IrCo₅Ag₂ in Amm2, No. 38, under uniaxial strain of +1% in the [001] direction, other dimensions fixed by HSE → density of states within about 0.2 eV of the Fermi level 0.276 states/eV per atom, spin polarisation near the Fermi level -35.37 %, largest spin moment on one atom 2.291 μB
ordered GaSe₀.₆₂₅S₀.₃₇₅ in P3m1, No. 156, at p = 1 GPa by HSE06+D3 → calculated band gap 1.96 eV
ordered AlAs₀.₈Sb₀.₂ in Imm2, No. 44 by GFN1-xTB (tight binding) → volume 22.3 Å³/atom
Zn₅Al₂ in C2/c, No. 15 by GGA-PBEsol → calculated band gap 0.00 eV
Ba₂Bi₂O₇ in C2/m, No. 12 by r²SCAN → median energy of the optical transitions 6.365 eV
hexagonal tungsten trioxide in P6/mmm, No. 191, biaxial ε∥ = +2%, (112̄0) plane by HSE → electron effective mass 0.28 m_e [measured: unstrained WO3 (P21/c): electron mass = 0.9 m_e (298 K, approximate value)]
CdNi2Br6 in P-31m by HLE16 (remark: doubtful) → hole mass (harmonic mean over directions) 2.696 m_e
Al2STe2 in Imm2 by HSE → volume 29.7 Å³/atom